Simulation summary

compound	case	theory	remark	average Ge adatom–substrate bond length [Å]	⟨r⟩ of the Ge–host bonds with Ge embedded in the topmost layer [Å]
clean Si(001)-2×1, strained by +3.0% in its plane	reaction Ge (adatom) + Si (top layer) → Ge (top layer) + Si (adatom) (incorporation of an adatom), 2.51 nm² cell	r2SCAN+rVV10	includes a change in the dimers' buckling and spins	2.48	2.47